According to r²SCAN on r²SCAN+rVV10 geometries, a surface Al atom (bonded to 3 O, and to N of the adsorbate; 2.1 Å below the adsorbate-free surface's top heavy atom; one of 2 alike) beside the adsorbed product of the step O-H* + Hf(NEtMe)4 → O-Hf(NEtMe)3* + HNEtMe on chlorinated α-Al2O3(0001) surface holding 5.1 bridging OH and 5.1 terminal Cl per nm² (surface concentration Γ = 0.73 nm⁻²) (remark: the product may have lower forms) has a ground-state q_Bader(Al) of 2.46 e, a net Bader charge of the core-ionized aluminum atom, core-hole charge included of 2.88 e and a spread of the Al 2p3/2 initial-state shifts across like atoms (highest minus lowest) of 0.33 eV.

At the r²SCAN on r²SCAN+rVV10 geometries level, a surface Al atom (bonded to F and 3 N; 1.7 Å below the adsorbate-free surface's top heavy atom) beside intact adsorbed SiH4 on (0001)-oriented AlN with three-quarters of a monolayer of fluorine atoms, referenced to the topmost aluminum layer (surface concentration Γ = 1.00 nm⁻²) (remark: the slab has an unscreened polarization field; a bond of the surface opens) shows a ground-state q_Bader(Al) of 2.43 e and a net Bader charge of the core-ionized aluminum atom, core-hole charge included of 2.77 e.

At the r²SCAN on r²SCAN+rVV10 geometries level, a surface Al atom (bonded to 9 Al, and to W of the adsorbate; level with the adsorbate-free surface's top heavy atom) beside intact adsorbed WF6 on adsorbate-free Al (111) facet (surface concentration Γ = 0.91 nm⁻²) (remark: partly dissociated, with a bond stretched by over 18%; at best metastable, as a reacted form is lower) shows a ground-state q_Bader(Al) of 0.19 e and a net Bader charge of the core-ionized aluminum atom, core-hole charge included of -1.43 e.